DFT results

Compound  Space group  Case  Functional  Volume [A^3/atom]
Au4GeP4Pb  #38  +1.5% (010) biaxial strain  DFT-PBE  21.3